DFT results

A two-dimensional (2D) nanosheet of PbCl<sub>2</sub> (in the PbBr<sub>2</sub> lattice) was studied in DFT (r2SCAN), where its electron affinity equals 4.16 eV.
Within hybrid DFT (HSE06), a two-dimensional (2D) nanosheet of Zr<sub>2</sub>TeS<sub>2</sub>Se (in the Sn<sub>2</sub>TeS<sub>2</sub>Se lattice) (remark: doubtful: the step to a band edge, which was taken from another method's bands, may not hold here) is found to have an electron affinity of 4.86 eV.